Simulation summary

| Crystal | Symmetry | System | Functional | Remark | A_iso(¹⁷⁷Hf) [MHz] | Axial part (A∥ − A_iso)/2 of the ¹⁷⁷Hf hyperfine tensor [MHz] |
|---|---|---|---|---|---|---|
| monoclinic HfO2 | P21/c | Pd on Hf's site, charge +2, spin 1, about C1 symmetry, nucleus: Hf with 7 O at 2.02 to 2.28 Å, 4.11 Å from the atom with the most spin | DFT-HSE06 | hardly checked against measurements for such a metal; the isotropic part lacks core polarization | -9.47 | -0.31 |